Simulation summary

a-InZnO (In:Zn = 1:3), O atom (of those within 4 Å) whose 1s level changes most at an O vacancy (charge 0) by LAK with a full core hole on r²SCAN geometries (remark: such values missed their lab check; a learned potential made the glass; most sites may ionize in a larger cell; some sites aren't minima in HSE06; some sites include a lasting rearrangement of the glass) → defect-induced shift of the O K-edge XAS onset for the same atom (highest of 27 sites) 0.30 eV, O K-edge onset shift std. dev. (1σ, 27 sites) 0.27 eV, mean shift of the O K-edge absorption onset for the 3 sites coordinated by 2 In and 2 Zn, relative to the same atom in the defect-free structure -0.35 eV, mean shift of the O K-edge absorption onset for the 4 sites coordinated by 3 In and 1 Zn, relative to the same atom in the defect-free structure -0.46 eV, mean shift of the O K-edge absorption onset for the 11 sites coordinated by 1 In and 3 Zn, relative to the same atom in the defect-free structure -0.22 eV, average defect-induced shift in the absorption onset of the O K edge, same atom with and without the defect, for the 7 absorbing sites bonded to 4 Zn -0.11 eV
cubic lanthanum oxide, Si$_\text{O}$ by HSE06 (remark: an unsure finite-size correction) → emission bandwidth at 300 K for electron capture by a center of charge +6 0.53 eV
alpha-Al2O3 [R-3c], La on Al's site next to Si on Al's site, charge 0, spin 1/2, about C1 symmetry, nucleus: O with 2 Al at 1.71 to 1.80 Å and 1 La at 2.09 Å, 2.35 Å from the atom with the most spin by PBEsol on HSE06 geometries (remark: this charge is never the stable one) → ¹⁷O hyperfine coupling (A$_{xx}$ + A$_{yy}$ + A$_{zz}$)/3 -90.3 MHz, axial component of the ¹⁷O hyperfine tensor, (A∥ − A$_{iso}$)/2 -13.4 MHz, electric quadrupole interaction constant eQV_zz/h of O-17 3.03 MHz, Voronoi spin population of the atom 0.106 electrons
fluorinated anatase TiO2(101), with 5.2 terminal F and 5.2 bridging F per nm², after replacing 1.7 O per nm² by 2 F each, 1.16 nm² cell by r²SCAN+rVV10 (remark: a rebuilt layer, which a real surface needn't reach) → vacuum-level shift ΔE$_{vac}$ from the unmodified surface, with the slab-interior potential as reference 0.09 eV